Computed values

When the initially clean, siloxane-terminated α-quartz SiO2(0001) surface after adsorption of 7.0 HF molecules per nm² (periodic surface cell, 1.44 nm² in area) is calculated with HSE06//r2SCAN+rVV10 (remark: a rebuilt layer, which a real surface needn't reach), the shift of the vacuum level from the unmodified surface (against the potential deep in the slab) is -0.35 eV. When the gas-phase ligand exchange SiF4 + SiH2Cl2 → SiClF3 + SiH2ClF is calculated with transition-state theory with Eckart tunneling on CCSD(T)//ωB97X-D3(BJ) (remark: not checked against measurements), the log10 of the rate constant in cm³ molecule⁻¹ s⁻¹ (100 °C, high-pressure limit) is -38.0, the log10 of the rate constant in cm³ molecule⁻¹ s⁻¹ (200 °C, high-pressure limit) is -33.0, the log10 of the rate constant in cm³ molecule⁻¹ s⁻¹ (300 °C, high-pressure limit) is -29.6 and the log10 of the rate constant in cm³ molecule⁻¹ s⁻¹ (400 °C, high-pressure limit) is -27.2.